DFT results

We ran DFT (PBEsol) on Sr2CaPbS4 [P2/m] and found that its bulk modulus is 57 GPa. We ran SevenNet-l3i5 (machine-learned potential) on BaCaGe4Se10 [P1] and found that its bulk modulus is 23 GPa.